CH2CH2OH adsorbed on Rh(111) precovered with 9.9 F per nm², 1.01 nm² cell by optB88-vdW//rev-vdW-DF2 (remark: the same calculation in rev-vdW-DF2 missed its lab check on clean surfaces) => formation energy E_f with respect to gaseous CH4, H2O and H2 0.79 eV, shift in adsorption energy vs. the clean surface (positive if weaker) -0.56 eV
interstitial C near the interface of SiO2 on the polar faces of 4H-SiC (model 3), 0.6 Å into the amorphous SiO2 from interface 2, the C face, (000-1), of 4H-SiC against SiO2, bonded to 1 C + 1 O at charge +2, bonded to 1 C + 1 H + 1 O + 1 Si at charge -2, Fermi level at the VBM of 4H-SiC, against graphite by r2SCAN meta-GGA (remark: one site in one model; includes a wider rearrangement of the stack; a charge may be bound only by the small cell; not checked against measurements) => defect formation energy E_f for q = -1 4.93 eV
lanthanum on the hafnium site near the interface of a-HfO2 on a-InGaZn4O7, 0.8 Å into the amorphous HfO2 from interface 1, at a site bonded to 5 O, Fermi level at the VBM of amorphous InGaZn4O7, against double hcp La and hcp Hf by HISS (remark: one site in one model; a hybrid's energy for a metal is a doubtful reference; not checked against measurements) => defect formation energy E_f for q = +1 0.42 eV, defect formation energy E_f for q = 0 3.43 eV, defect formation energy E_f for q = -1 4.99 eV
CF3CO* on I-precovered Ir(111), 2.9 I nm⁻², supercell area of 1.03 nm² by r2SCAN+rVV10//rev-vdW-DF2 (remark: the same calculation in rev-vdW-DF2 missed its lab check on clean surfaces) => formation energy w.r.t. H2O(g) + CH4(g) + HF(g) + H2(g) 3.66 eV, shift in adsorption energy vs. the clean surface (positive if weaker) -0.05 eV
atomic H adsorbate on Si-terminated IrSi(011), indexed with b < a < c, with a preadsorbed Cl density of 8.9 per nm², supercell area of 1.57 nm² by rev-vdW-DF2 (remark: this method missed its lab check on clean surfaces) => ΔEf (vs. H2(g)) -0.57 eV, shift in adsorption energy vs. the clean surface (positive if weaker) -0.21 eV
atomic H adsorbed on Mo(321) precovered with 1.2 PhEt per nm², 1.67 nm² cell, PhEt: ethylbenzene by rev-vdW-DF2 (remark: this method missed its lab check on clean surfaces) => ΔEf (vs. H2(g)) -0.79 eV
CH3CHOH on CH3/Ru(0001) at a precoverage of 5.9 CH3/nm², supercell area of 1.02 nm² by optB88-vdW//rev-vdW-DF2 (remark: the same calculation in rev-vdW-DF2 missed its lab check on clean surfaces) => formation energy E_f with respect to gaseous CH4, H2O and H2 1.51 eV, shift in adsorption energy vs. the clean surface (positive if weaker) 0.26 eV